DFT results

PBEsol predicts that YCuPb (P6$_3$mc) has a formation energy of -0.46 eV/atom. mBEEF gives Si on the P site (Si$_{\mathrm{P}}$) in In$_3$GaPSb$_3$ (R3m) (1 out of 4) a density of states within about 0.4 eV of the Fermi level of 0.158 states/eV per atom. r2SCAN predicts that a neutral Al monovacancy (V$_{\mathrm{Al}}$) in TiAlN (I$\bar{4}$m2) (simulation box of 30 atoms) (remark: doubtful: the average over energy may be far from the value at the Fermi level itself, and can even change the other way) has a density of states within about 0.4 eV of the Fermi level of 0.547 states/eV per atom. PBEsol predicts that Sc$_3$RhNi$_2$Si$_3$ (Amm2) has a reflectance at 589 nm of 47.84 %, a refractive index at 589 nm of 3.329, an extinction coefficient at 589 nm of 2.605, a refractive index at 193 nm of 1.692 and an extinction coefficient at 193 nm of 2.054. HSE06 predicts that a neutral Pb antisite on the Mg site (Pb$_{\mathrm{Mg}}$) (next to 4 S and 2 Se) in Mg$_2$Pb$_4$S$_5$Se (Pmm2) (24-atom cell, μ$_i$ = μ$_i$(pure element)) has a formation energy of 1.91 eV. optB86b-vdW gives Ga substituting for Au in Ni3AuC (Pm-3m) (1 in 8) (remark: doubtful: it includes the strain energy of another functional's geometry) a substitution energy of -1.48 eV. HISS gives Sn2O3 (C2/m) a calculated band gap of 2.47 eV. HISS predicts that Hf on the Ca site (Hf$_{\mathrm{Ca}}$) in tetragonal CaSi$_2$ (1 out of 10) has a density of states within about 0.4 eV of the Fermi level of 0.216 states/eV per atom. HSE06 gives CdIn$_4$As$_4$Se (R3m) a calculated widest gap near the Fermi level of 0.410 eV and a calculated gap between filled and empty levels of 0.410 eV. rVV10 gives ordered Cd$_{0.5}$Hg$_{0.5}$Te (P2$_1$/c) a mean spacing of the layers of 6.639 Å. r2SCAN gives a Sr$_2$IrAuIn$_4$(010) slab (Amm2) (thickness t = 4.5 Å) a work function of 3.19 eV. rev-vdW-DF2 predicts that a sheet of SiSTe (P21/c) (2 layers) has an electron affinity of 3.84 eV.